First-principles data

| formula | theory | remark | bond dissociation enthalpy (BDE) at 298 K [kJ mol⁻¹] |
|---|---|---|---|
| gas-phase reaction TeH(iBu) → TeH + iBu | r2SCAN-D4//PBE0-D3(BJ) | spin-orbit coupling is treated only roughly | 196.7 |